Simulation summary

- the reaction C2H5* → CH3CH* + H* on N-terminated ε-TaN(10-11): optB88-vdW//rev-vdW-DF2 (remark: the same calculation in rev-vdW-DF2 missed its lab check) intrinsic activation energy of the surface step, from the adsorbed reactant 0.78 eV